Simulation summary

CdZn2Mg3Te6 in P31m; PET-OMat-S (machine-learned potential); transverse speed of sound in a polycrystal: 1.810 km/s; elastic Debye temperature: 187.9 K
Ta2NbC3 in Immm, (001) surface, 14.2 Å film; DFT-PBEsol; work function: 4.2 eV
BiLi3 in P6_3/mmc, neutral lithium-site vacancy (9-fold site), 24-atom cell, Li-rich; PET-OMat-S (machine-learned potential); formation energy: 1.3 eV
GeSi2C2Sn (100) surface in Imm2, 4.7 Å film; DFT-PBEsol; work function: 4.7 eV
ordered Ga0.8Al0.2Sb (100) surface in Imm2, 4.4 Å film; DFT (r2SCAN); calculated band gap: 1.3 eV; vs experimental value: Ga0.8Al0.2Sb (alloy, F-43m): band gap = 0.94 eV (300 K, cast ingot, p-type 8.6e17 to 2.8e18 cm-3, optical)
MoWSe2Te2 in Pmn2_1, free-standing 2D crystal, 2 layers; DFT-PBEsol (remark: doubtful); work function: 4.5 eV
ilmenite-type ZnTiO3 in R-3, (0001) surface, 9.4 Å film; DFT-PBE; mean distance to the nearest neighbour: 1.901 Å; distance between the film's outermost nuclei: 7.423 Å; shortest distance between two atoms: 1.863 Å
Zn4SSeTe2 (11-20) surface in P3m1, 4.1 Å film; DFT-PBEsol; mean distance to the nearest neighbour: 2.389 Å; distance between the film's outermost nuclei: 2.803 Å; shortest distance between two atoms: 2.241 Å